Simulation summary

gaseous LaCl3(OH2), name: aquatrichlorolanthanum; ωB97X-D3(BJ); shortest La-Cl distance (center to ligand): 2.610 Å; longest La-Cl distance (center to ligand): 2.627 Å; La-O distance: 2.544 Å; smallest Cl-La-Cl angle: 119 degrees; largest Cl-La-Cl angle: 121 degrees; smallest Cl-La-O angle: 82 degrees
gaseous LaCl3(C2H4)⁺, doublet, cation of: trichloro(ethylene)lanthanum; ωB97X-D3(BJ); shortest La-Cl distance (center to ligand): 2.526 Å; longest La-Cl distance (center to ligand): 2.740 Å; shortest La-C distance (center to ligand): 3.873 Å; longest La-C distance (center to ligand): 3.905 Å; smallest C2H4-La-Cl angle: 40 degrees; largest C2H4-La-Cl angle: 77 degrees